Simulation summary

Within TM, a substitutional vanadium impurity at the Nb site (site 2 of 2) in TaNb2N3 (Imm2) (1 in 8) is found to have a density of states within about 0.4 eV of the Fermi energy of 0.125 states/eV per atom. TiAl2 (I41/amd) was studied in optB88-vdW, where its density of states within about 0.4 eV of the Fermi energy equals 0.455 states/eV per atom. A neutral vacancy on the S sublattice in Ti4InN2S (P-6m2) (32-atom cell) was studied in HSE06, where its density of states within about 0.4 eV of the Fermi energy equals 0.439 states/eV per atom. HfAu5Ag2 (Fmmm) was studied in PBEsol, where its density of states within about 0.4 eV of the Fermi energy equals 0.339 states/eV per atom. Within r²SCAN, a neutral vacancy on the Cu sublattice (site 2 of 3) in Ag4Cu3 (I4mm) (35-atom cell) is found to have a density of states within about 0.4 eV of the Fermi energy of 0.275 states/eV per atom. CoNi2Cu (P4/mmm) was studied in PBEsol, where its density of states within about 0.4 eV of the Fermi energy equals 0.985 states/eV per atom, its spin polarisation near the Fermi level equals -54.27 % and its maximum site-projected spin moment equals 1.699 Bohr magnetons. Within PBEsol, a substitutional Lu impurity at the Sc site in Sc2HfIn (P4/mmm) (1 in 16) is found to have a density of states within about 0.4 eV of the Fermi energy of 0.973 states/eV per atom. Within r²SCAN, a neutral vacancy on the Co sublattice in NbIrCo2 (P4/mmm) (32-atom cell) is found to have a density of states within about 0.4 eV of the Fermi energy of 0.806 states/eV per atom.